Simulation summary

At the r2SCAN molecular dynamics level, the recoil ejection of SiH2 from the surface of Si(111), with one H on each top Si atom, then modified (added H: 3.5 per nm²) (single trajectory, recoil energy 6.554 eV, whole SiH2 group kicked along the outward surface normal, 2 Si–Si bonds to the surface, group's Si atom 0.94 Å below the topmost atom, 1.15 nm² cell, 0 K) shows a magnetization integrated over the atomic spheres of the SiH2 at 8.37 fs of 0.00 μ_B, a magnetization integrated over the atomic spheres of the SiH2 at 17.48 fs of 0.00 μ_B, a magnetization integrated over the atomic spheres of the SiH2 at 28.77 fs of 0.00 μ_B, a magnetization integrated over the atomic spheres of the SiH2 at 43.73 fs of 0.00 μ_B, a magnetization integrated over the atomic spheres of the SiH2 at 65.55 fs of 0.00 μ_B and a magnetization integrated over the atomic spheres of the SiH2 at 94.15 fs of 0.00 μ_B.